First-principles data

We ran r²SCAN on the 155Gd Mössbauer spectrum of Gd2VZnAs2O2 in P-4m2 and found that its eQV_zz(Gd) is 6.25 mm/s and its electric field gradient Vzz at Gd is 14.2 ×10²¹ V/m².